First-principles data

1. a-Si42.86N57.14, indium-on-silicon substitution (In_Si), ⟨…⟩ over sites: hybrid DFT (HSE06) (remark: this method missed its lab check in oxides; a learned potential made the glass; only 2 of 6 sites gave a value) vertical defect level above Ev, charge state 0 to -1 2.33 eV, 0 → -1 charge transition level below the conduction band bottom, atoms fixed in the relaxed structure of charge state 0 1.82 eV, vertical defect level above Ev, charge state -2 to -1 1.78 eV, -2 → -1 charge transition level below the conduction band bottom, atoms fixed in the relaxed structure of charge state -2 2.38 eV, vertical defect level above Ev, charge state -2 to -3 4.27 eV, -2 → -3 charge transition level below the conduction band bottom, atoms fixed in the relaxed structure of charge state -2 -0.11 eV
2. amorphous Zr87Y13 oxide: r²SCAN+rVV10 (remark: a learned potential made the glass) average Born dynamical charge of oxygen -2.58 e, average Born dynamical charge of yttrium 3.99 e, average Born dynamical charge of zirconium 5.16 e